Simulation summary

Y2H2Se3S (Pm) by HSE06+D3 → average Se nearest-neighbor distance 1.898 Å, average S nearest-neighbor distance 2.762 Å
KSnSeS2 (P1) by r²SCAN → average Se nearest-neighbor distance 2.544 Å
orthorhombic FrTl2NbSe2S2 (Fmm2, no. 42) by r²SCAN → average Se nearest-neighbor distance 2.439 Å
monoclinic CaC2N2Se2 (C2/c, no. 15) by HSE06 → average Se nearest-neighbor distance 1.777 Å
triclinic ordered BaSrTiSe2.5S1.5 (P1, no. 1) by HSE06 → average Se nearest-neighbor distance 2.376 Å
La2Al2Se3S (Cm) by HSE06 → average Se nearest-neighbor distance 2.491 Å, average S nearest-neighbor distance 2.416 Å